Ni1 Pd1 S4 in C2/c, evaluated at temperature T = 600 K
functional: r2SCAN+rVV10
median phonon group velocity (heat-carrying modes, minimum-κ direction): 1.5 km s⁻¹
median τ of heat-carrying phonons along the direction of lowest κ: 13 ps

TiNb3O6 in R-3
functional: r2SCAN+U
remark: without LO-TO splitting
highest optical phonon frequency at Γ: 735 cm⁻¹

HgBeS2 in Pna21
functional: r2SCAN
powder SHG coefficient: 18.1 pm/V
largest nonlinear optical coefficient d with fundamental and second harmonic polarised in the same direction: 38.4 pm/V
nonlinear optical Miller delta δ_M: 0.106 pm/V

Ga3AlN4 in Cm, at 600 K
functional: r2SCAN
phonon frequency below which 50% of the heat is carried: 94 cm⁻¹
phonon frequency below which 90% of the heat is carried: 200 cm⁻¹

Y2ZnMnO6 in P21/c, at 600 K
functional: r2SCAN+U
cubic anharmonicity of the forces at classical thermal amplitudes as a percentage of the harmonic term: 20
four-phonon share of heat-carrying phonon scattering in per cent: 12
wave-like tunneling share of κ_L in percent: 26

Al2CTe in I-42d, at 300 K
functional: r2SCAN
phonon frequency below which 50% of the heat is carried: 61 cm⁻¹
phonon frequency below which 90% of the heat is carried: 202 cm⁻¹

Ba3 N8 O6 P6 in P-3
functional: r2SCAN
ν of the strongest IR band: 842 cm⁻¹
maximum IR mode intensity: 6361 km/mol
total IR intensity: 24437 km/mol
wavenumber of the highest-lying longitudinal polar phonon: 1262 cm⁻¹

AgHf2(PO4)3 in R-3c
functional: r2SCAN
mean Ag on-site force constant: 33 N/m
mean Hf on-site force constant: 415 N/m
mean P on-site force constant: 1022 N/m
mean O on-site force constant: 356 N/m

MgHgS2 in P3m1
functional: r2SCAN
Raman shift of the strongest line: 197 cm⁻¹
percent area of the most intense Raman band: 41
scattering efficiency of the strongest Raman line: 400 ×10⁻⁹ per cm per sr
total Raman efficiency S_tot: 990 ×10⁻⁹ per cm per sr
orientationally averaged clamped-ion permittivity: 5.72

Na1 O3 Os1 in Pnma, evaluated at temperature T = 300 K
functional: r2SCAN
cubic anharmonicity of the forces at classical thermal amplitudes as a percentage of the harmonic term: 17
four-phonon share of heat-carrying phonon scattering in per cent: 7
wave-like tunneling share of κ_L in percent: 5

Nb3 Pb1 S6 in P6₃/mcm, electron transport
functional: r2SCAN+SOC
remark: The undoped crystal's own electrons and holes change the coefficient by 10 μV/K or more up to 10²¹ per cm³ at 300 K, up to 10²¹ at 600 K and up to 10²¹ at 900 K, and the second set's often at heavier doping and lower temperature too. Those values, of which some even have their sign reversed, hang on the overlap, and on giving electrons and holes the same relaxation time. r2SCAN can close a real gap. HSE06 gives these bands no gap
S at carrier concentration 1e+18 cm⁻³ and T = 300 K: 15 μV K⁻¹
S at carrier concentration 1e+19 cm⁻³ and T = 300 K: 15 μV K⁻¹
S at carrier concentration 1e+20 cm⁻³ and T = 300 K: 15 μV K⁻¹
S at carrier concentration 1e+21 cm⁻³ and T = 300 K: 20 μV K⁻¹

monazite-type CeAsO₄
functional: r2SCAN+U
square root of the per-axis mean-square displacement (MSD) of Ce at 0 K: 0.034 Å
square root of the per-axis mean-square displacement (MSD) of As at 0 K: 0.035 Å
square root of the per-axis mean-square displacement (MSD) of O at 0 K: 0.061 Å

Cu2HgSnSe2S2 in C2, S 2p core level, reference: 2H-TaS2, in space group 194
functional: r2SCAN
BE relative to E_F: 161.92 eV
shift in binding energy: 1.11 eV
initial-state contribution to the core-level shift: 1.15 eV
final-state contribution to the core-level shift: -0.04 eV

Ba4SnTe5 in I4
functional: r2SCAN+rVV10
E above hull: 34 meV per atom
cohesive energy E_c: 4.20 eV atom⁻¹
density ρ: 5.23 g cm⁻³
ΔH_f (incl. SOC): -1.706 eV atom⁻¹

C1 F1 K1 Mn1 O3 in P-6c2
functional: r2SCAN+U and HSE06
remark: signs depend on the cell's orientation
piezoelectric strain coefficient d22: -3.8 pC/N

Pd2 Sn1 Tm1 in Fm-3m
functional: r2SCAN
ħω_max: 19 meV

Sr2MnHfO6 in C2/m, at 600 K
functional: r2SCAN+U
grain-interior phonon thermal conductivity parallel to a at 100 nm grain size: 2.3 W m-1 K-1
b-axis κ_ph within one 100 nm crystallite: 2.3 W m-1 K-1
κ_L along c in a single 100 nm grain: 2.5 W m-1 K-1

FeB-type ThSi
functional: r2SCAN
Drude plasma frequency: 2.8 eV
⟨v_F²⟩^(1/2): 0.38 ×10⁶ m/s
N_↑(E_F) + N_↓(E_F): 0.52 per eV per atom
λ_ep: 0.48
transport electron-phonon coupling constant: 0.45
λ_tr-weighted median phonon energy: 12 meV

orthorhombic GdScO₃, evaluated at temperature T = 600 K
functional: r2SCAN
cubic anharmonicity of the forces at classical thermal amplitudes as a percentage of the harmonic term: 20
four-phonon share of heat-carrying phonon scattering in per cent: 22
wave-like tunneling share of κ_L in percent: 29

Mo1 N3 Y1 in Ama2, evaluated at temperature T = 600 K
functional: r2SCAN
phononic part of the thermal conductivity for heat flow along the crystallographic a axis: 4.4 W m-1 K-1
κ_L,b: 2.3 W m-1 K-1
lattice thermal conductivity κ_l in the c direction: 2.1 W m-1 K-1

Bi2 Ca2 O2 S3 in C2/m, holes
functional: HSE06+SOC
maximum S²σ/τ at room temperature: 4.6 ×10¹⁰ W/(m K² s)
maximum S²σ/τ at 600 K: 15 ×10¹⁰ W/(m K² s)
maximum S²σ/τ at 900 K: 27 ×10¹⁰ W/(m K² s)

Mn2CrO4 in C2/c
functional: r2SCAN+U and HSE06
wavenumber of the highest-lying longitudinal polar phonon: 715 cm⁻¹

CaSc2O4 in Fd-3m
functional: r2SCAN
remark: without LO-TO splitting
highest optical phonon frequency at Γ: 637 cm⁻¹

As1 Ba1 F7 in P-1
functional: r2SCAN
c_V(298 K): 0.522 J/g·K